Computed values

| compound | symmetry | system | theory | remark | result |
|---|---|---|---|---|---|
| Mg₂Rh₃Ge₂ | #166 | - | r2SCAN+SOC | - | electronic DOS in a window of about ±0.2 eV centered on the Fermi energy 0.444 states/eV per atom |
| ZrSnSe₄ | #31 | 2D slab, 3-layer slab | r2SCAN+D3(BJ) | - | electronic DOS in a window of about ±0.2 eV centered on the Fermi energy 0.186 states/eV per atom |
| ScAgGa | - | slab model of the (100) surface, thickness ≈ 9 Å, indexed as {11-20} in the underlying hexagonal cell, Au substituted for the outermost Ag | AM05 | - | electronic DOS in a window of about ±0.2 eV centered on the Fermi energy 0.741 states/eV per atom |
| VCo₃(0001) surface | #166 | film thickness 8.0 Å | r2SCAN+rVV10 | doubtful | electronic DOS in a window of about ±0.2 eV centered on the Fermi energy 0.632 states/eV per atom; DOS spin polarization near EF -77.88 %; maximum spin magnetic moment on a single atom 1.784 μ_B |
| Ta₃Pd(100) surface | #65 | film thickness 3.4 Å | r2SCAN | - | electronic DOS in a window of about ±0.2 eV centered on the Fermi energy 1.073 states/eV per atom |
| V5Mo2 | - | (100) film, about 9 Å thick ({332} on the underlying cubic axes), with Ta for the outermost V | MS-PBEl | - | electronic DOS in a window of about ±0.2 eV centered on the Fermi energy 0.899 states/eV per atom |
| TiW₂Mn(110) surface | #216 | film thickness 10.8 Å | BLYP | - | electronic DOS in a window of about ±0.2 eV centered on the Fermi energy 0.922 states/eV per atom; DOS spin polarization near EF 2.05 %; maximum spin magnetic moment on a single atom 2.103 μ_B |
| Cu₈In | #139 | - | HISS | - | electronic DOS in a window of about ±0.2 eV centered on the Fermi energy 0.224 states/eV per atom |
| LaPd₄Ge₂(001) surface | #136 | film thickness 7.9 Å | PBEsol | - | electronic DOS in a window of about ±0.2 eV centered on the Fermi energy 0.729 states/eV per atom |
| ordered Sr₁.₅Ca₀.₅Zn | - | slab model of the (110) surface, slab thickness of about 8 Å | HSE06 | - | electronic DOS in a window of about ±0.2 eV centered on the Fermi energy 0.803 states/eV per atom |
| Ta₁₁W(010) surface | #65 | film thickness 13.9 Å | r2SCAN | - | electronic DOS in a window of about ±0.2 eV centered on the Fermi energy 1.216 states/eV per atom |
| ThCr2Si2-type GdIr₂Si₂(100) surface | - | film thickness 4.0 Å | r2SCAN | not the ground state | electronic DOS in a window of about ±0.2 eV centered on the Fermi energy 0.649 states/eV per atom; DOS spin polarization near EF 14.94 %; maximum spin magnetic moment on a single atom 7.117 μ_B |
| Ag₃Sn(0001) surface | #194 | film thickness 9.5 Å | PBEsol | - | electronic DOS in a window of about ±0.2 eV centered on the Fermi energy 0.295 states/eV per atom |
| Mg₂RhAl₃(10-10) surface | #194 | film thickness 13.6 Å | r2SCAN | - | electronic DOS in a window of about ±0.2 eV centered on the Fermi energy 0.391 states/eV per atom |
| Ti2CSb | R-3m | (11-20) surface, 8.0 Å film | r2SCAN+rVV10 | - | electronic DOS in a window of about ±0.2 eV centered on the Fermi energy 0.648 states/eV per atom |
| Ag₈Cu(001) surface | #12 | film thickness 10.7 Å | PBEsol | doubtful | electronic DOS in a window of about ±0.2 eV centered on the Fermi energy 0.295 states/eV per atom |
| VPtGa(110) surface | #107 | film thickness 9.8 Å | HSE06 | - | electronic DOS in a window of about ±0.2 eV centered on the Fermi energy 0.477 states/eV per atom |
| YZrAs(100) surface | #139 | film thickness 4.0 Å | HISS | - | electronic DOS in a window of about ±0.2 eV centered on the Fermi energy 1.043 states/eV per atom |
| YInBi₂ | - | slab model of the (110) surface, slab thickness of about 9 Å | MS0 | doubtful | electronic DOS in a window of about ±0.2 eV centered on the Fermi energy 0.468 states/eV per atom |
| CaPd₂SiP(100) surface | #107 | film thickness 4.1 Å | LDA | - | electronic DOS in a window of about ±0.2 eV centered on the Fermi energy 0.469 states/eV per atom |
| SrPd2InSn | P4/nmm | - | TASK | - | electronic DOS in a window of about ±0.2 eV centered on the Fermi energy 0.479 states/eV per atom |
| Ni₂InGa₂ | - | slab model of the (10-10) surface, ≈11-Å-thick layer with the outermost Ga substituted by Pb, indices in the ordered crystal's lattice basis | LDA | - | electronic DOS in a window of about ±0.2 eV centered on the Fermi energy 0.548 states/eV per atom |
| W₂Mo(001) surface | #63 | film thickness 8.9 Å | r2SCAN | doubtful | electronic DOS in a window of about ±0.2 eV centered on the Fermi energy 0.770 states/eV per atom |
| CrPt(101) surface | #123 | film thickness 10.8 Å | PBEsol | not the ground state; doubtful | electronic DOS in a window of about ±0.2 eV centered on the Fermi energy 1.072 states/eV per atom; DOS spin polarization near EF 9.76 %; maximum spin magnetic moment on a single atom 2.554 μ_B |